## Si3N4 (No. 176), β-Si3N4 type, [10-11] tension, other stress components relaxed
DFT (r2SCAN) results
minimum Si–N distance at maximum stress among atoms that are neighbors in the unstrained crystal: 1.72 angstrom
maximum Si–N bond length at peak stress (bonds as defined in the unstrained crystal): 2.07 angstrom

## TiN (No. 225), silicon atoms randomly occupying titanium lattice sites, 6% of Ti sites, equivalent to 2.9 per 100 total lattice sites, no thermal vibrations, isotropic average
r2SCAN + Kubo-Greenwood on PBEsol geometries results
remark: not checked against measurements
residual (zero-temperature) resistivity: 28.2 μΩ·cm
residual electrical resistivity normalized by defect concentration: 9.8 μΩ cm per % of sites

## adsorbed SiCl layer on the Si-terminated (210) surface of HfSi (lattice constants b < c < a), slab cell with a surface area of 1.07 nm²
r2SCAN+rVV10//rev-vdW-DF2 results
remark: not checked against measurements; at best metastable in rev-vdW-DF2; lies above a mixture of thinner and denser layers in rev-vdW-DF2
average formation energy per adsorbate at a coverage of 7.5 nm⁻², relative to gas-phase SiH4, HCl and H2: -1.18 eV

## Al–Ti pair (neutral atoms, isolated), pair potential normalized to the Coulomb repulsion of the bare nuclei, lowest electronic state obtained
scalar-relativistic r2SCAN results
remark: not checked against measurements; r2SCAN's free Ti atom has a configuration that isn't the lowest in CCSD(T)
φ(r = 0.8 Å): 0.0320
φ(r = 0.9 Å): 0.0238
φ(r = 1 Å): 0.0171
φ(r = 1.1 Å): 0.0121
φ(r = 1.2 Å): 0.00843
φ(r = 1.3 Å): 0.00594

## clean (001)-oriented C54 TiSi2 surface, Cl atom (bonded to Hf, and to Ti of the surface; one of 3 alike) of intact adsorbed HfCl4, areal coverage of 0.64 per square nanometer
r2SCAN ΔSCF on r2SCAN+rVV10 geometries results
remark: its lab check passed, but had no case like this; the thin slab distorts; the surface is metastable, as it has a lower form; partly dissociated, with a bond stretched by over 18%
Cl 2p3/2 binding energy (referenced to the Fermi level, calibrated to one measured line): 199.08 eV

## BaIr2In9 (No. 191), cell and coordinates from the r²SCAN meta-GGA
hybrid DFT (HSE06) results
mean Fermi velocity v_F: 8.00 ×10⁵ m/s

## the gas-phase ligand exchange HfI4 + BH3 → HfHI3 + BH2I
collision-limit rate theory on CCSD(T)//ωB97X-D3(BJ) results
remark: not checked against measurements; no saddle was found, and the real rate may be far lower
log10 of an upper limit on the rate constant (cm³ molecule⁻¹ s⁻¹) at 100 °C in the high-pressure limit: -24.4
log10 of an upper limit on the rate constant (cm³ molecule⁻¹ s⁻¹) at 200 °C in the high-pressure limit: -20.8
log10 of an upper limit on the rate constant (cm³ molecule⁻¹ s⁻¹) at 300 °C in the high-pressure limit: -18.3
log10 of an upper limit on the rate constant (cm³ molecule⁻¹ s⁻¹) at 400 °C in the high-pressure limit: -16.6

## a-InGaZnO (In:Ga:Zn = 2:1:1), In atom (bonded to 5 O; 2.85 Å from the defect) at interstitial H (charge -1; as a hydroxyl; nearest metals Zn at 2.4 Å, Zn at 2.5 Å, In at 2.6 Å, In at 2.8 Å and In at 3.0 Å)
LAK on r2SCAN geometries results
remark: such values missed their lab check, which had only other elements; a learned potential made the glass; metals trap two of the electrons, and in HSE06 such forms are almost never as stable as charge +1
indium-115 quadrupolar coupling C_Q: 124 MHz

## gas-phase dissociation nBuSH⁺ → CH3CH2CH2CHSH⁺ + H, parent molecule: 1-butanethiol
ωB97M-V//ωB97X-D3(BJ) results
remark: not checked against measurements
dissociation energy D_0: 1.65 eV

## S_Al substitutional defect at the (101) symmetric [010]-tilt grain boundary in θ-CuAl2, one solute per 0.92 nm² of boundary area
DFT (r2SCAN) results
remark: not checked against measurements; a lower structure of the clean boundary exists
Rice-Wang change in work of separation per solute atom, solute left in its as-cleaved position (negative if embrittling): -0.73 eV
areal change in separation energy caused by the solute, with no solute rearrangement to other sites on the fracture surface: -0.13 J m-2
surface segregation energy from a substitutional site in bulk CuAl2, solute left at its as-cleaved site (negative if bound): -1.20 eV

## amorphous SiO2 with 4.1 OH groups/nm², surface O atom (bonded to Si, and to Hf of the adsorbate; 0.6 Å below the adsorbate-free surface's top heavy atom) beside reacted HfCp(NMe2)3 (turned into C11H24HfN3 (with H from the slab, on O)), areal coverage of 0.69 per square nanometer
PBEsol ΔSCF on r2SCAN+rVV10 geometries results
remark: its lab check passed, but had no case like this; one small patch, and a learned potential made the glass; the surface is metastable, as it has a lower form; other products may be lower
O 1s core ionization energy (relative to the vacuum level of the surface with no adsorbate, calibrated using one experimental peak): 536.33 eV
oxygen 1s core-electron binding energy shift (ΔCEBE) from the same level in the substrate: -1.83 eV

## C_i near the SiO2/4H-SiC interface on the polar c-plane faces, 3.3 Å into the amorphous SiO2 from interface 1, the Si face, (0001), of 4H-SiC against SiO2, bonded to 1 O + 1 Si at charge +2, bonded to 1 O + 2 Si at charge -2
hybrid DFT (HSE06) results
remark: one site in one model; includes a wider rearrangement of the stack; this method missed its lab check
effective correlation energy U (negative for negative-U behavior), charge state +1: 0.23 eV
effective correlation energy U (negative for negative-U behavior), charge state 0: 2.18 eV
effective correlation energy U (negative for negative-U behavior), charge state -1: 1.31 eV

## CH3NH(ads) → CH3N(ads) + H(ads) on Ti5Si3(0001) with mixed Si/Ti termination
harmonic transition-state theory on RPBE//rev-vdW-DF2 results
remark: the program warned about an electronic state; its magnetic state may differ from rev-vdW-DF2's
log10(k_rev/s⁻¹) at 300 °C, per site at unit coverages: -5.3

## gas-phase dissociative ionization e⁻ + SnMe3(acac) → SnMe3⁺ + acac + 2 e⁻, acac: acetylacetonato
B2GP-PLYP-D3(BJ)//ωB97X-D3(BJ) results
remark: not checked against measurements
0 K thermochemical limit for the reaction: 9.67 eV

## adsorbed rhodium cluster of 3 atoms on the clean W-terminated WC(0001) surface, lowest total energy among the structures sampled, no cluster-surface reaction
DFT (PBEsol) results
remark: the same calculation in r2SCAN+rVV10 missed its lab check
−E_form per atom of the adsorbed cluster, relative to isolated adatoms (positive = stable): 0.19 eV
adatom detachment energy (one atom, final state an isolated adatom): 0.49 eV
per-atom energy with the bulk metal as zero: -0.25 eV
cohesive energy per atom of the adsorbed cluster, including its bonding to the surface, vs. free atoms (positive = bound): 6.93 eV

## Si32P4O74 model of phosphosilicate glass with one phosphorus atom per eight silicon atoms, reaction P=O + NH3 → P(NH2)-OH of one molecule with one P=O bond, one typical 1.46 Å bond, attacked P center with r_P–O = 1.46/1.55/1.57/1.58 Å, O of P=O coordinated by 1 P
rev-vdW-DF2 on r2SCAN+rVV10 geometries results
remark: not checked against measurements; the glass is a bond-switching model; other bonds change too
energy of the pre-reaction complex relative to the gas-phase molecule and the bare glass: -0.09 eV